Computed values

| formula | space group | case | functional | remark | result |
|---|---|---|---|---|---|
| a-In-Ga-O (cation ratio In:Ga = 2:1) | - | O atom (neighbours In at 2.17 Å (which has 5 O), In at 2.18 Å (6 O), In at 2.18 Å (5 O), In at 2.29 Å (6 O)), melt-quench model no. 7, without defects | LAK ΔSCF on r²SCAN geometries | not checked against measurements; a learned potential made the glass | O 1s chemical shift in binding energy, referenced to the average of all O sites in the defect-free film 0.24 eV |
| diamond cubic Si | Fd-3m | Zn on Si's site next to interstitial Cr, charge -1, spin 5/2, about C3v symmetry, nucleus: Si with 4 Si at 2.36 to 2.41 Å and 1 Cr at 2.77 Å, 2.77 Å from the atom with the most spin, mean of 3 alike | r²SCAN on HSE06 geometries | - | atomic spin population (Voronoi partitioning) 0.057 electrons |
| TiSi2 | Fddd | randomly placed Zr atoms on Ti sites, 11.9 per 100 lattice sites, or 36% of the Ti sites | PBEsol | - | typical Zr–Zr nearest-neighbor distance 3.25 angstrom; typical shortest Zr–Ti distance for each Zr atom 3.22 angstrom; typical shortest Zr–Si distance for each Zr atom 2.62 angstrom; typical Ti–Ti nearest-neighbor distance 3.23 angstrom; typical shortest Ti–Si distance for each Ti atom 2.54 angstrom; typical Si–Si nearest-neighbor distance 2.53 angstrom |
| Ti at the Σ5 (210)[001] symmetric tilt grain boundary in bcc W | - | 1.11 solute atoms per nm² | PBEsol | the same calculation in r2SCAN missed its lab check | most negative segregation energy among the sites, from the most stable site in bulk W (negative = attractive) 0.01 eV |